Simulation summary

At the DFT-PBEsol level, the (100) surface of Fe2PdNi2 [P4/mbm] (10.1 Å film) shows a workfunction of 4.4 eV.

At the DFT (r2SCAN) level, a (11-20) film of Ba2PdGe (about 9 Å thick (on the ordered crystal's own axes), with Ni for the outermost Pd) shows a workfunction of 2.5 eV.

According to DFT (r2SCAN), the orthorhombic TaIrSi(110) surface [Pnma] (9.7 Å thick) has a workfunction of 4.5 eV.

According to hybrid DFT (HSE06), the tetragonal Rh8Sn(001) surface [I4/mmm] (3.8 Å thick) has a workfunction of 5.0 eV.

According to HISS, the (10-10) surface of AsTe2 [P-3m1] (14.3 Å film) has a workfunction of 4.8 eV.

According to vdW-DF-C09, the tetragonal HfZn8(110) surface [I4/mmm] (11.7 Å thick) has a workfunction of 3.8 eV.

At the DFT-PBEsol level, the rhombohedral Hf2ZrNbN4(11-20) surface [R-3m] (7.9 Å thick) shows a workfunction of 3.5 eV.

At the HSEsol level, the monoclinic TiPt2Zn2(100) surface [C2/m] (9.2 Å thick) shows a workfunction of 4.3 eV.